DFT results

## tetragonal ZrNbGe2As2 (P4mm)
MACE-MPA-0 (machine-learned potential) results
remark: without LO-TO splitting
maximum zone-center phonon frequency (no LO-TO splitting): 250 cm-1

## Mo3IrPt2 (P4/mmm)
GGA-PBEsol results
density of states within about 0.2 eV of the Fermi energy: 0.811 states/eV per atom
orientationally averaged unscreened plasma frequency: 6.021 eV
bare in-plane plasma frequency ωp,ab: 6.673 eV
ħω_p,c: 4.438 eV
direction-averaged ρλ: 8.312 10⁻¹⁶ Ω m²
basal-plane resistivity scaling figure of merit (ρ0λ): 6.556 10⁻¹⁶ Ω m²